formula	symmetry	system	theory	remark	result
trigonal ordered MoS1.75Te0.25	P3m1, No. 156	neutral molybdenum monovacancy (V_Mo) (site 4 of 4), calculated in a cell of 36 atoms	SOGGA11	doubtful	net spin moment of the cell 0.135 μB; largest spin moment on one atom 0.031 μB
tetragonal BiAu4Sr4Sb	P4/m, No. 83	-	optB88-vdW	-	density of states within about 0.4 eV of the Fermi level 0.508 states/eV per atom
orthorhombic Co2NbScSb2	Pmn21, No. 31	(110) surface, 11.3 Å thick film	SOGGA	-	ionization energy 3.9 eV
trigonal ordered Hf0.2Ti0.8S2	P-3m1, No. 164	neutral sulfur monovacancy (V_S) (site 2 of 5), 60-atom cell, μ_i = μ_i(pure element)	PET-OMAD-S+D3(BJ) (machine-learned potential)	-	formation energy 3.0 eV
tetragonal NbZr3HfN5	I4mm, No. 107	neutral carbon interstitial defect (C_i), calculated in a cell of 50 atoms	HSE06	doubtful: the cells may differ in a second way, such as a distortion that only some of them made, so their differences needn't come from the stated change	density of states within about 0.4 eV of the Fermi level 0.223 states/eV per atom
trigonal ordered HfS0.6SeTe0.4	P3m1, No. 156	iodine dopant on a selenium site (I_Se) (site 2 of 5), on 1 of 15 sublattice sites	LDA	doubtful: it includes the strain energy of another functional's geometry	substitution energy 0.2 eV
BiSO3F	P21/m	(110) surface, 7.6 Å film	PBEsol	-	surface energy 0.3 J/m2
tetragonal ordered RbNa0.5Li0.5Te	P-4m2, No. 115	-	HSE06	-	theoretical widest gap near the Fermi level 2.913 eV; theoretical gap between filled and empty levels 2.913 eV